Computed values

When 4H-SiC:In (P63mc, [In] = 1.0×10²¹ cm⁻³, 2.08% of C sites) (periodic supercell, dopant charge state q = 0, h site next to 4 Si, undoped r2SCAN cell parameters, site point group 3m, SOC not included) is calculated with LAK on r2SCAN geometries (remark: not checked against measurements; another form is close in energy, and other methods may prefer it), the total magnetization per dopant atom is 1 μB, the atom-resolved magnetic moment M(In) is 0.30 μB and the magnetic moment on the ligands of In is 0.18 μB. We ran PBEsol on r2SCAN+rVV10 geometries on a free-standing (010) film of 4 cation layers cut from polar orthorhombic (Pca21) HfO2 (polar axis c, with 2 H2O taken up on each face per 26 Å² cell) (remark: the same calculation in r2SCAN+rVV10 missed its lab check) and found that its surface energy γ (mean of both faces, relative to the crystal and free H2O at 0 K) is -0.20 J/m^2 and its mean H2O uptake energy per molecule, relative to the adsorbate-free film (negative if downhill) is -1.726 eV. When the reaction MoOCl4(g) + 5/2 Si2H6(g) → MoSi2(s) + 2 SiCl2(g) + SiO(g) + 15/2 H2(g) is calculated with rev-vdW-DF2 (remark: this method missed its lab check, putting depositions too far uphill), the ΔE_elec of reaction is -0.38 eV, the Δ_rG at 200 °C, p_i = 1 bar for every gas is -4.67 eV, the Δ_rG at 300 °C, p_i = 1 bar for every gas is -5.47 eV and the Δ_rG at 400 °C, p_i = 1 bar for every gas is -6.28 eV. We ran HSE06 + transition-state theory with a kT/h prefactor on an oxygen vacancy (V_O) in the vicinity of the β-Ga2O3(-201)/amorphous Al2O3 interface (1.4 Å into the amorphous Al2O3 from interface 1, total charge +1, reaction: H in the O vacancy → the vacancy + H on a nearby anion) (remark: one path at one site in one model; not checked against measurements) and found that its log10 k_f (k_f in s⁻¹, ZPE-corrected) at 125 °C is -22.3 and its log10 k_f (k_f in s⁻¹, ZPE-corrected) at 400 °C is -7.7. We ran r2SCAN on tetragonal (P42/nmc) ZrO2 with In on 3.12% of the cation sites and Nb on 3.12% of the cation sites (stress-free, one quasi-random Zr30InNbO64 cell) (remark: not checked against measurements) and found that its mean high-frequency relative permittivity is 5.09. When Mn (single atom) / free-standing pristine 1L 1T-HfSe2 is calculated with r2SCAN+rVV10 (remark: not checked against measurements), the trans-sheet penetration energy barrier measured from the as-landed position is 2.15 eV. When the etch step (*O)2SiF2 + HF(g) + HF(g) → (*O)SiF3 + *OH + HF(g) (HF breaking the Si-O back bond, with a second HF as the proton's relay) on a-SiO2 with a surface fluorine concentration of 4.1 at./nm² (reacting Si: initial d(Si-F) = 1.56, 1.58 Å, d(Si-O) = 1.60, 1.61 Å, 1.61 Å bond broken, 1.45 nm² supercell) is calculated with HSE06-D3(BJ)//r2SCAN+rVV10 with a ωB97M-V cluster correction (remark: r2SCAN+rVV10 missed its lab check on barriers; one patch of a glass that a learned potential made; one site of one small amorphous model; the surface is metastable, as it has a lower form), the saddle-point energy relative to the separated-reactant asymptote is 0.17 eV and the reverse barrier from the adsorbed products is 0.97 eV. We ran PBEsol ΔSCF on r2SCAN+rVV10 geometries on an N atom (bonded to 2 C and Zr) of intact adsorbed Zr(NEtMe)4 on clean α-Al2O3(0001) (adsorption density 0.73 nm⁻²) (remark: not checked against measurements) and found that its N 1s binding energy minus that of N bonded to 2 C and Zr in gas-phase Zr(NEtMe)4 is 0.09 eV.